{"formula": "c-In2O3", "case": "O–Zr complex (O(i)–Zr(In)), charge 0, spin 1/2, on the In site with 6 O at a mean 2.19 Å, about C1 symmetry, nucleus: In with 6 O at 2.12 to 2.27 Å, 2.59 Å from the atom with the most spin", "xc": "r²SCAN on HSE06 geometries", "remark": "this charge is never the stable one; the sign means little, as η is near 1", "indium-115 quadrupole coupling constant eQV_zz/h [MHz]": 150}
{"formula": "InGaZnO4", "sg": "P2/m, no. 10", "case": "substitutional W on the Ga site, Ga and Zn ordered in rows, charge +1, spin 1, about Cs symmetry, nucleus: In with 6 O at 2.15 to 2.26 Å, 3.7 Å from the atom with the most spin", "xc": "HSE06", "indium-115 quadrupole coupling constant eQV_zz/h [MHz]": 203, "quadrupolar asymmetry parameter ηQ": 0.48, "Voronoi atomic spin population ρ [electrons]": 0.003, "Ns↑ − Ns↓ in the atom's PAW sphere [electrons]": 0.003, "PAW-sphere p spin population of the atom [electrons]": 0.002, "d-projected spin magnetization within the atom's PAW sphere [electrons]": 0.001}